Simulation summary

Q: What does DFT-HSE06 give for C_i near the SiO2/4H-SiC(1-100) interface (depth 0.6 Å in amorphous SiO2 measured from interface 2, bonds to 1 O and 1 Si in the +2 charge state and to 3 Si in the -2 state) (remark: one site in one model; this method missed its lab check)?
A: The effective correlation energy U (negative for negative-U behavior), charge state +1 is 1.02 eV.

Q: What does TASK give for O interstitial near the m-HfO2(001)/a-SiO2 interface (2.3 Å into the monoclinic HfO2 from interface 2, bonded to 3 Hf at charge 0, bonded to 3 Hf at charge -2) (remark: one site in one model; the defect moves or rebonds away from this site; its depth differs with its charge; the same calculation in HSE06 missed its lab check)?
A: The effective correlation energy U (negative for negative-U behavior), charge state -1 is 0.03 eV.

Task: estimate the HISS result for interstitial H near the SiO2/Al0.25Ga0.75N interfaces on both polar faces (3.4 Å into the Al0.25Ga0.75N from interface 1, the metal face, (0001), of Al0.25Ga0.75N against SiO2, bonded to 1 N at charge +1, bonded to 2 Al + 1 Ga at charge -1) (remark: one site in one model; the H stays a proton, with its electrons on the stack's own atoms; its depth differs with its charge; the same calculation in HSE06 missed its lab check).
Answer: effective correlation energy U (negative for negative-U behavior), charge state 0 -1.22 eV